formula  system  theory  remark  apparent activation energy relative to the separated reactants [eV]
amorphous Al2O3 with 7.2 OH per nm²  reaction OctPO3H2 → C8H18O3P* + H* (by O-H scission; OctPO3H2 = octylphosphonic acid), 2.22 nm² cell  HSE06-D3(BJ)//r²SCAN+rVV10  r2SCAN+rVV10 missed its lab check on barriers; one patch of a glass that a learned potential made; other bonds change too; the slab has a lower form  -2.25